DFT results

Calculations on the P–In complex (P_Ge–In_Ge) in diamond-cubic Ge [Fd-3m, No. 227] (at the measured lattice, charge 0, atom: Ge with 1 P at 2.39 Å and 3 Ge at 2.45 to 2.47 Å, 2.4 Å from the defect) with r2SCAN ΔSCF (remark: such values missed their lab check; one k-point can split like atoms by about 0.3 eV) yield a Ge 2p core-level binding energy shift from the defect-free crystal of 0.38 eV, an initial-state component of the germanium 2p XPS chemical shift, referenced to the defect-free host of 0.34 eV and a final-state relaxation contribution to the Ge 2p BE shift from the perfect-lattice value of 0.04 eV.